Calculated properties

Within r2SCAN with HSE06 band edges, $\mathrm{N_{O}}$ in alpha-Li$_3$BO$_3$ (4e site at (0.14, 0.17, 0.72), most favorable growth conditions for the defect) is found to have an E$_{form}$ (E$_F$ at midgap) of 1.63 eV.

Within r²SCAN, a statistically disordered mixed crystal of Zr$_{1.875}$Rh$_{1.125}$N$_4$ in Pnma, orthorhombic is found to have an alloy mixing energy E$_{mix}$ of 100.7 meV atom⁻¹, a mixing enthalpy interaction parameter of 1.003 eV per shared site, a net spin magnetization of 0.06 Bohr magnetons per atom, a theoretical density of 7.04 g/cm^3 and a (V − V$_{Vegard}$)/V$_{Vegard}$ of -0.7 %.

Within HSE06, the PdSeO$_4$(11$\bar{1}$) surface in C2/c, monoclinic (terminated by O (out of SeO$_2$), with SeO (out of SeO$_2$) and O beneath, from the bulk band edges) is found to have an ionization energy of 8.19 eV.

LaZn3As3 in Pnma was studied in r2SCAN with HSE06 band edges, where its p-type pinning energy E$_{pin}$(p) − E$_{VBM}$ equals -0.60 eV and its n-type doping limit (E$_{CBM}$ − E$_F$) equals -0.28 eV.

Within r²SCAN, the (112) surface of CaAuZnSi2 in I-4m2 (ending in Si over CaAuZn) is found to have a shift of the outer Si atoms toward the vacuum, relative to the slab midplane of 0.08 Å.

Within r2SCAN with HSE06 band edges, Ca on Sc's site in CaAgScS3 in P21/m is found to have a (0/-1) thermodynamic transition level above the valence band edge of 0.02 eV and a (0/-1) thermodynamic transition level below the conduction band edge of 1.54 eV.

Cl on O's site in rhombohedral Ca3SiO5 in R3m (site 3a at 0 0 0.83, in the growth that favours it most) was studied in r2SCAN with HSE06 band edges (remark: further charges may be stable; The perfect crystal gains by a distortion that a defect or a carrier set off in another calculation, so it is probably unstable at 0 K, and these numbers are for the undistorted form), where its formation energy at the VBM for charge state +1 equals -1.96 eV and its formation energy at the VBM for charge state 0 equals 2.79 eV.

Al vacancy in GaAl7N8 in Cm (site 4b at 0.33 0.25 0.17) was studied in r2SCAN with HSE06 band edges (remark: further charges may be stable), where its FWHM at 300 K of the luminescence from electron capture by a centre of charge -2 equals 0.58 eV.

Within HSE06 on a learned potential's paths, Y interstitial migration in Y$_3$ScO$_6$ in Ia$\bar{3}$, cubic (ion charge: 3, path: the easiest) is found to have an activation energy for migration of 1.48 eV.

Within r2SCAN+rVV10 with HSE06 band edges, $\mathrm{Ga_{Se}}$ in chalcopyrite AgGaSe$_2$ (remark: further charges may be stable) is found to have a (+3/+1) thermodynamic transition level above the valence band edge of 0.01 eV, a (+3/+1) thermodynamic transition level below the conduction band edge of 1.43 eV, a (+1/0) thermodynamic transition level above the valence band edge of 0.75 eV, a (+1/0) thermodynamic transition level below the conduction band edge of 0.69 eV, a (0/-1) thermodynamic transition level above the valence band edge of 1.05 eV and a (0/-1) thermodynamic transition level below the conduction band edge of 0.38 eV.

Within r²SCAN, the Sr$_2$Cu$_2$CoO$_2$S$_2$(103) surface in I4/mmm, tetragonal (terminated by half a layer of OS$_2$, with Cu beneath) is found to have a shift of the outer S atoms toward the vacuum, relative to the slab midplane of -0.20 Å and a shift of the outer O atoms toward the vacuum, relative to the slab midplane of -0.24 Å.

Within r²SCAN, the Pd$_7$Se$_2$(100) surface in P2$_1$/c, monoclinic (Pd-terminated, with Pd beneath) is found to have a vacuum work function of 4.86 eV.

the PtSe(100) surface in P4$_2$/mmc, tetragonal (terminated by half a layer of PtSe$_2$, with Pt beneath) was studied in r²SCAN, where its vacuum work function equals 5.50 eV.

Within r²SCAN, Y2(CN2)3 in C2/m is found to have a volume of 12.8 Å³ per atom.

Within r2SCAN with HSE06 band edges, $\mathrm{H_{i}}$ in CaGeSiO$_5$ in C2/c, monoclinic (at the defect's most favorable μ limit) (remark: further charges may be stable) is found to have an E$_{form}$ (E$_F$ at midgap) of 0.93 eV.

Within r2SCAN+rVV10, the GeAsTe$_3$(100) surface in P2$_1$/m, monoclinic (Te-terminated, with As beneath) is found to have a vacuum work function of 5.08 eV.

The (001) surface of LaAuSb2 in P4/nmm (ending in 2 Sb over La) was studied in r2SCAN+rVV10, where its vacuum work function equals 5.20 eV.

Within HSE06, the SrCu$_2$O$_3$(001) surface in Cmmm, orthorhombic (terminated by half a layer of Sr, with Cu$_2$O$_3$ beneath, from the bulk band edges) is found to have an electron affinity (EA) of -0.40 eV.

Within HSE06, the CdIn$_4$As$_4$Se(11$\bar{2}$0) surface in R3m, rhombohedral (CdIn$_4$As$_4$Se-terminated, with CdIn$_4$As$_4$Se beneath, from the bulk band edges) is found to have an ionization energy of 5.24 eV.

Within r2SCAN with HSE06 band edges, $\mathrm{N_{O}}$ in Cs$_2$UO$_2$(P$_2$O$_7$) in Pmmn, orthorhombic (on the 2b lattice site at 0.25, 0.75, 0.09) is found to have a zero-phonon line for hole capture in charge state -1 of 2.25 eV, a structural relaxation energy after a defect of charge -1 captures a hole of 0.99 eV, a mean phonon energy E$_{ph}$ for capture of a hole by the -1 charge state of 69 meV, a lower limit of the Huang-Rhys parameter for hole capture at q = -1 of 14.5, a classical hole capture barrier from the configuration coordinate diagram (initial charge -1) of 0.40 eV and a peak emission energy E$_{em}$ for hole capture at charge -1 (if radiative) of 1.26 eV.

Within r²SCAN, the orthorhombic LaTaO$_4$(100) surface (LaTaO$_4$-terminated, with LaTaO$_4$ beneath) is found to have a computed surface band gap of 3.43 eV.

Within r2SCAN with HSE06 band edges, $\mathrm{N_{O}}$ in Pr$_5$Si$_2$O$_8$(SeO$_3$)$_3$F in P$\bar{1}$, triclinic (Wyckoff 2i, at 0.36 0.67 0.09 in direct coordinates) (remark: 4f levels left out) is found to have a (+1/0) thermodynamic transition level above the valence band edge of 1.68 eV, a (+1/0) thermodynamic transition level below the conduction band edge of 3.90 eV, a (0/-1) thermodynamic transition level above the valence band edge of 1.99 eV and a (0/-1) thermodynamic transition level below the conduction band edge of 3.59 eV.

$\mathrm{V_{In}}$ in Li$_4$InAsO$_6$ in C2, monoclinic was studied in r2SCAN with HSE06 band edges (remark: further charges may be stable), where its (+2/+1) thermodynamic transition level above the valence band edge equals 1.14 eV, its (+2/+1) thermodynamic transition level below the conduction band edge equals 3.75 eV, its (-2/-3) thermodynamic transition level above the valence band edge equals 2.52 eV and its (-2/-3) thermodynamic transition level below the conduction band edge equals 2.38 eV.

Within r2SCAN+rVV10 with HSE06 band edges, $\mathrm{Te_{Sb}}$ in GeSb$_2$Te$_4$ in R3m, rhombohedral (Wyckoff 3a (0, 0, 0.24), at the chemical potential limit that most favors the defect) (remark: further charges may be stable) is found to have a formation energy at the VBM for charge state +1 of 0.80 eV, a formation energy at the VBM for charge state 0 of 0.94 eV and a formation energy at the VBM for charge state -1 of 0.98 eV.